Formula & Space group & System & Functional & Remark & Result & lab value \\
\hline
TaNb2B4 & Immm & (001) surface & r²SCAN & - & workfunction 3.96 eV & - \\
MgZr$_2$S$_4$ & Cmmm & - & r²SCAN & - & net magnetic moment μ 0.00 μB/atom & - \\
Ba2ThS6 & P42/nmc & - & r²SCAN & - & formation enthalpy -1.93 eV atom⁻¹ & - \\
BeSnAsP(20$\bar{1}$) surface & Cc & - & r²SCAN & - & surface energy per unit area 0.91 J m-2 & - \\
Hf16Ti16C32O & R3m & no spin & r²SCAN & - & volume per atom 11.3 Å³/atom & - \\
Sr3Sn5 & Cmcm & - & r²SCAN & - & net magnetic moment μ 0.00 μB/atom & - \\
Ag$_2$CuSbSe$_4$ & I$\bar{4}$2m & - & r2SCAN+rVV10 & - & net magnetic moment μ 0.00 μB/atom & - \\
TiCo$_5$(010) surface & Cmmm & - & r²SCAN & - & surface energy per unit area 2.33 J m-2 & - \\
Cu$_{13}$Ge$_2$ & P$\bar{1}$ & - & r²SCAN & - & volume per atom 12.0 Å³/atom & - \\
Ga$_2$V$_4$O$_9$ & P$\bar{3}$c1 & - & r2SCAN+rVV10 & - & net magnetic moment μ 0.00 μB/atom & - \\
Cr$_2$GaC MAX phase & P6$_3$/mmc & - & LDA & - & elastic shear modulus 137 GPa; E 339 GPa & - \\
Ir$_4$Al & I4/m & - & r²SCAN & - & volume per atom 14.1 Å³/atom & - \\
Ce5Sn3 & I4/mcm & (211) surface & r2SCAN+rVV10 & - & surface energy per unit area 1.04 J m-2 & - \\
CdIn$_2$GeN$_4$ & I$\bar{4}$2m & - & HSE06 & - & calculated E$_g$ 1.15 eV & - \\
V-phase Sc$_2$AlSi$_2$ & - & - & r²SCAN & - & average energy of a set of vacancies 1.45 eV & - \\
LiSr$_3$Pd & P$\bar{1}$ & - & r²SCAN & - & net magnetic moment μ 0.00 μB/atom & - \\
Ag$_2$GeTe$_3$ & Cc & ISPIN = 1 & r²SCAN & - & volume per atom 31.3 Å³/atom & - \\
InV$_2$O$_5$ & Cmcm & - & r²SCAN & - & B$_0$ 176 GPa & - \\
Rb$_2$CrF$_8$ & Pnma & - & HSE06 & - & calculated E$_g$ 2.17 eV & - \\
SmZnPO & R-3m & - & derived from HSE06, and from the study of doping limits (r2SCAN, against HSE06's band edges) & - & width of the Fermi-level window between the doping limits 2.18 eV & - \\
InSe & Pnnm & - & r²SCAN & - & calculated E$_g$ 1.27 eV & InSe (phase not stated): band gap 1.32 eV (0 K) \\
Nb2VC2 & R-3m & - & r²SCAN & - & formation enthalpy -0.56 eV atom⁻¹ & - \\
Zr$_6$Ga$_2$C & P2$_1$/c & - & r²SCAN & - & density 6.50 g/cm3; energy above the lowest-energy combination of other phases 98 meV per atom; cohesion energy 5.78 eV atom⁻¹; density of states at the Fermi level 0.79 per eV per atom & - \\
Zr$_2$Pd(321) surface & I4/mcm & - & r2SCAN+rVV10 & - & surface energy per unit area 2.06 J m-2 & - \\
Ag$_2$MgSiS$_4$ & I$\bar{4}$ & - & HSE06 & - & calculated smallest direct band-gap energy E$_g$,dir 3.19 eV; density 3.77 g/cm3; energy above the lowest-energy combination of other phases -9 meV per atom & - \\
ZnAl$_2$SnN$_4$ & I$\bar{4}$2m & neutral Va$_{N}$ & r²SCAN & - & change in net spin moment caused by a single vacancy 0.00 μ_B & - \\
Ruddlesden-Popper Sr$_3$Fe$_2$O$_6$(001) surface & - & - & r²SCAN & on (001), next to O and Sr & r2SCAN H$_2$* dissociation barrier 1.79 eV; DFT-r2SCAN reaction barrier for H$_2$ dissociation starting from the free molecule and clean surface 1.705 eV; E$_{TS}$(H$_2$ dissociation, r²SCAN) 1.71 eV & - \\
KBi$_4$Cu$_3$W$_8$O$_{32}$(1$\bar{1}$0) surface & P$\bar{1}$ & - & r²SCAN & - & surface energy per unit area 0.44 J m-2 & - \\
Dy$_3$Sb$_2$Se & Immm & - & r2SCAN+rVV10 & 4f moments left out & net magnetic moment μ 0.00 μB/atom & - \\
SrCa$_3$Ni$_4$(SO$_4$)$_8$ & C2 & - & PBEsol & - & density 3.46 g/cm3; energy above the lowest-energy combination of other phases 14 meV per atom & - \\
Sc$_5$SbTe$_5$ & C2/m & - & r²SCAN & - & volume per atom 27.4 Å³/atom & - \\
Pd$_6$SnSb(211) surface & P4/mmm & - & r²SCAN & - & surface energy per unit area 1.31 J m-2 & - \\